formula	case	theory	remark	result
Ge-substituted beta-Ga₂O₃ (C2/m, Ga-site fraction 2.5%, dopant concentration 9.5×10²⁰ cm⁻³)	neutral dopants periodically arranged on Cs sites with 4-fold oxygen coordination, undoped lattice constants from r2SCAN, SOC omitted	LAK on r²SCAN geometries	not checked against measurements; another form is close in energy, and other methods may prefer it	Fermi level above the conduction band edge (undoped host with as many electrons in jellium) 1.026 eV
heavily doped Ge (Fd-3m) with Te substituting for 1.56% of the host atoms (6.8×10²⁰ cm⁻³)	non-SOC calculation, ordered array of neutral impurities, host at its undoped r2SCAN lattice constants, conduction band edge defined at L	r2SCAN	not checked against measurements; the sampled k-points may miss some valleys	Fermi level above the conduction band edge (undoped host with as many electrons in jellium) 0.526 eV
Ge (Fd-3m) with As on 1.85% of the Ge sites (8.1×10²⁰ cm⁻³)	periodic array of neutral dopants, at the undoped r2SCAN lattice, no spin-orbit coupling, conduction band edge taken at L	TASK on r²SCAN geometries	not checked against measurements	Fermi level above the conduction band edge (undoped host with as many electrons in rigid bands) 0.458 eV; density of states at the Fermi level (undoped host with as many electrons in rigid bands) 3.9e+21 per eV per cm³
N-doped 4H-SiC (P6₃mc, 1.56% of C sites substituted, 7.6×10²⁰ cm⁻³)	periodically repeated neutral dopants, k site coordinated by 4 Si, r2SCAN lattice constants of the pristine host, site symmetry 3m, no SOC	LAK on r²SCAN geometries	not checked against measurements; another form is close in energy, and other methods may prefer it	Fermi level above the conduction band edge (undoped host with as many electrons in jellium) 0.285 eV
P63mc phase of GaN incorporating 1.2×10²¹ Te atoms per cm³ in place of 2.78% of its N atoms	regularly spaced neutral dopants, constrained to the pristine r2SCAN cell, no SO coupling	LAK on r²SCAN geometries	not checked against measurements	Fermi level above the conduction band edge 1.242 eV
As-substituted 4H-SiC (P63mc, 2.78% of Si atoms replaced, dopant density 1.3×10²¹ cm⁻³)	periodically repeated neutral dopants, k site coordinated by 4 C, r2SCAN lattice constants of the pristine host, site symmetry 3m, no SOC	HSE06 on r²SCAN geometries	not checked against measurements; another form is close in energy, and other methods may prefer it	Fermi level above the conduction band edge (undoped host with as many electrons in jellium) 0.384 eV
heavily antimony-doped Si₃Ge (P-4m2) with 4.17% silicon-site substitution (1.5×10²¹ cm⁻³)	ordered alloy, periodic array of neutral dopants, site beside 2 Si and 2 Ge, at the undoped r2SCAN lattice, site symmetry mm2, no spin-orbit coupling	LAK on r²SCAN geometries	not checked against measurements; another form is close in energy, and other methods may prefer it; the sampled k-points may miss some valleys	Fermi level above the conduction band edge 0.482 eV
Bi-doped 3C-SiC (F-43m, 7.6×10²⁰ cm⁻³, 1.56% of C sites substituted)	regularly spaced neutral dopants, constrained to the pristine r2SCAN cell, no SO coupling	LAK on r²SCAN geometries	not checked against measurements	Fermi level above the conduction band edge (undoped host with as many electrons in rigid bands) 0.410 eV; density of states at the Fermi level (undoped host with as many electrons in rigid bands) 3e+21 per eV per cm³
tin-doped GaAs (F-43m) with a dopant concentration of 6.9×10²⁰ atoms/cm³ (3.12% of the gallium replaced)	regularly spaced neutral dopants, constrained to the pristine r2SCAN cell, no SO coupling	LAK on r²SCAN geometries	not checked against measurements; the sampled k-points may miss some valleys	Fermi level above the conduction band edge 0.569 eV
Sb-substituted 3C-SiC (F-43m) at a doping level of 3.0×10²¹ atoms/cm³ (6.25% of Si lattice positions)	regularly spaced neutral dopants, constrained to the pristine r2SCAN cell, no SO coupling	HSE06 on r²SCAN geometries	not checked against measurements	Fermi level above the conduction band edge (undoped host with as many electrons in jellium) 1.017 eV
SnO₂:W (P42/mnm, 6.25% of the Sn sublattice, [W] = 1.7×10²¹ cm⁻³)	regularly spaced neutral dopants, constrained to the pristine r2SCAN cell, no SO coupling	r2SCAN	not checked against measurements; dopant states pin the Fermi level, so the carrier count is an estimate	Fermi level above the conduction band edge 1.039 eV
sulfur-doped InP (F-43m) with a dopant concentration of 3.1×10²⁰ atoms/cm³ (1.56% of the phosphorus replaced)	periodic dopant array, charge state q = 0, cell fixed to the undoped r2SCAN+rVV10 lattice, no SOC	TASK on r²SCAN geometries	not checked against measurements; the Fermi level is uncertain; the sampled k-points may miss some valleys	Fermi level above the conduction band edge 0.679 eV
Sb-doped 4H-SiC (P6₃mc, 1.56% of C sites substituted, 7.6×10²⁰ cm⁻³)	dopants: neutral and periodic, site: hexagonal, neighbors: 4 Si, lattice: undoped r2SCAN, site symmetry: 3m, SOC: off	HSE06 on r²SCAN geometries	not checked against measurements; another form is close in energy, and other methods may prefer it	Fermi level above the conduction band edge (undoped host with as many electrons in jellium) 0.291 eV
P-doped 3C-SiC (F-43m, 4.5×10²⁰ cm⁻³, 0.926% of Si sites substituted)	regularly spaced neutral dopants, constrained to the pristine r2SCAN cell, no SO coupling	TASK on r²SCAN geometries	not checked against measurements	Fermi level above the conduction band edge 0.319 eV
4H-SiC (P63mc) with P on 2.08% of the C sites (1.0×10²¹ cm⁻³)	periodic array of neutral dopants, site beside 4 Si (hexagonal), at the undoped r2SCAN lattice, site symmetry 3m, no spin-orbit coupling	LAK on r²SCAN geometries	not checked against measurements; another form is close in energy, and other methods may prefer it	Fermi level above the conduction band edge 0.301 eV
β-Ga₂O₃ (C2/m) with 2.78% H occupancy of the O sublattice (N_H = 1.6×10²¹ cm⁻³)	neutral dopant in a periodic supercell, site coordinated by 3 Ga (1 tetrahedral), undoped r2SCAN lattice parameters, Cs site symmetry, without SOC	r2SCAN	not checked against measurements; another form is close in energy, and other methods may prefer it	Fermi level above the conduction band edge (undoped host with as many electrons in rigid bands) 1.358 eV; density of states at the Fermi level (undoped host with as many electrons in rigid bands) 2.3e+21 per eV per cm³
R3m-phase InGaZnO₄ doped on the Zn site at Nb/(Nb + Zn) = 25 at.% (3.1×10²¹ Nb atoms/cm³)	non-SOC calculation, crystal with distinct Ga and Zn layers, ordered array of charge-neutral dopants, undoped lattice constants from r2SCAN	LAK on r²SCAN geometries	not checked against measurements	Fermi level above the conduction band edge (undoped host with as many electrons in jellium) 1.961 eV
R3m-phase InGaZnO₄ doped on the O site at F/(F + O) = 2.78 at.% (1.4×10²¹ F atoms/cm³)	crystal with Ga and Zn in separate layers, periodic array of neutral dopants, site beside 1 Ga and 3 Zn, at the undoped r2SCAN lattice, site symmetry m, no spin-orbit coupling	TASK on r²SCAN geometries	not checked against measurements; another form is close in energy, and other methods may prefer it	Fermi level above the conduction band edge 1.248 eV
Te-doped 3C-SiC (F-43m, 4.5×10²⁰ cm⁻³, 0.926% of Si sites substituted)	regularly spaced neutral dopants, constrained to the pristine r2SCAN cell, no SO coupling	r2SCAN	not checked against measurements	Fermi level above the conduction band edge (undoped host with as many electrons in rigid bands) 0.468 eV; density of states at the Fermi level (undoped host with as many electrons in rigid bands) 3.1e+21 per eV per cm³
Ia-3 phase of In₂O₃ with tin incorporated at 3.12% of its indium sites (9.5×10²⁰ dopants per cm³)	uncharged dopants in a regular array, each next to 6 oxygen atoms, r2SCAN lattice as before doping, point symmetry -3 at the dopant, SOC ignored	r2SCAN	not checked against measurements; another form is close in energy, and other methods may prefer it	Fermi level above the conduction band edge (undoped host with as many electrons in jellium) 1.212 eV
InGaZnO4 (R3m) with Hf on 6.25% of the Ga sites (7.7×10²⁰ cm⁻³)	crystal with Ga and Zn in separate layers, periodic array of neutral dopants, at the undoped r2SCAN lattice, no spin-orbit coupling	TASK on r²SCAN geometries	not checked against measurements	Fermi level above the conduction band edge (undoped host with as many electrons in rigid bands) 0.918 eV; density of states at the Fermi level (undoped host with as many electrons in rigid bands) 1.5e+21 per eV per cm³
heavily doped Ge (Fd-3m) with Te substituting for 1.85% of the host atoms (8.1×10²⁰ cm⁻³)	non-SOC calculation, ordered array of neutral impurities, host at its undoped r2SCAN lattice constants, conduction band edge defined at L	r2SCAN	not checked against measurements	Fermi level above the conduction band edge (undoped host with as many electrons in rigid bands) 0.561 eV; density of states at the Fermi level (undoped host with as many electrons in rigid bands) 8.2e+21 per eV per cm³
P63mc phase of ZnO incorporating 1.2×10²¹ F atoms per cm³ in place of 2.78% of its O atoms	regularly spaced neutral dopants, constrained to the pristine r2SCAN cell, no SO coupling	TASK on r²SCAN geometries	not checked against measurements	Fermi level above the conduction band edge (undoped host with as many electrons in jellium) 1.150 eV
R3m-phase InGaZnO₄ doped on the Zn site at Ge/(Ge + Zn) = 11.1 at.% (1.4×10²¹ Ge atoms/cm³)	non-SOC calculation, crystal with distinct Ga and Zn layers, ordered array of charge-neutral dopants, undoped lattice constants from r2SCAN	r2SCAN	not checked against measurements	Fermi level above the conduction band edge 1.868 eV